## aqueous conversion of [MoO2(C4H5O6)(OH)(H2O)] (distorted octahedral, singlet, ligand bound by 1 alcohol OH and 1 carboxyl O, protonated at alcohol O, carboxyl O and coordinated alcohol O) to [MoO2(C4H5O6)(OH)] (octahedral, singlet, ligand bound by 1 alcohol O and 2 carboxyl O, protonated at alcohol O and carboxyl O ×2), balanced by liquid water; ligand, in any protonation state: L-tartrate
ωB97M-V/SMD//B3LYP-D4 with no outer waters results
remark: not checked against measurements
standard Gibbs energy change at 25 °C: 13.8 kJ/mol

## reaction Ni(NH2)2⁺(g) → Ni(NH2)(g) + NH2⁺(g)
ωB97M-V//ωB97X-D3(BJ) results
remark: not checked against measurements; a ground state's spin is unsure; spin-contaminated
dissociation energy at 0 K: 6.05 eV

## PtAl (No. 198), Al on Pt's site paired with one Pt vacancy
PBEsol results
remark: not checked against measurements
binding energy (positive if they attract) (Pt vacancy and Al on Pt's site): 0.11 eV

## the first transition state in the aqueous cleavage of the Si-Si bond of Si(OSiH3)(SiH3)2-SiH3 (a cluster model of silicon under its native oxide) by OH⁻, 3 further explicit waters, etchant at 1 mol/L, associative path; at this point: Si-O forms and H transfer
ωB97M-V/SMD//B3LYP-D4 results
Si-Si Wiberg bond order (bond to the leaving group): 0.96
intrinsic atomic orbital charge on the central Si: 0.50 e
intrinsic atomic orbital charge on the leaving Si: 0.38 e
Si-O Wiberg bond order (forming bond): 0.10

## Cl transfer from adsorbed SiCl3N(C(CH3)(NCH(CH3)2))(CH(CH3)2) to the Co/Si-terminated CoSi(100) surface (forming SiCl2N(C(CH3)(NCH(CH3)2))(CH(CH3)2)* and Cl*)
r2SCAN+rVV10//rev-vdW-DF2 results
remark: not checked against measurements; a lower, chelated state may have been missed; the slab's lower magnetic state isn't used
reaction energy (each species adsorbed separately): -1.83 eV

## Si(100)-p(2×2) (clean, buckled dimers), band of the Mo-O stretch of O bonded to Mo (one mode per cell) at the reacting site after the step MoO2Cl2 → MoO2Cl* + Cl*, 1.2 nm² supercell
rev-vdW-DF2 results
remark: the product may have lower forms
mean length of the stretching bonds: 1.678 Å

## WCl3 (No. 148)
optB88-vdW//rev-vdW-DF2 results
remark: has imaginary modes; open d shells are described poorly without a U; only collinear orders in a small cell were searched
net magnetic moment per formula unit: 0.00 μB
largest atomic moment: 0.36 μB

## monoclinic HfO2, indium at the hafnium position (In_{Hf}), charge +1, spin 1, about C1 symmetry, nucleus: Hf with 7 O at 2.07 to 2.19 Å, 3.7 Å from the atom with the most spin
PBEsol on HSE06 geometries results
remark: a lower, rearranged state exists
net spin on the atom (in its Voronoi cell): -0.013 electrons